Computed values

When an I atom (bonded to Hf, and to 3 Ir of the surface) of intact adsorbed HfI4 on p(2×2)-O/Ir(111) (0.25 ML, fcc hollow) (at a coverage of 0.98/nm²) is calculated with r²SCAN+rVV10 (remark: partly dissociated, with a bond stretched by over 18%; at best metastable, as a reacted form is lower; a bond of the surface opens), the bond length I-Hf is 3.02 Å, the shortest bond length I-Ir (to the surface) is 2.73 Å, the longest bond length I-Ir (to the surface) is 3.17 Å and the height above the adsorbate-free surface's top heavy atom is 1.2 Å.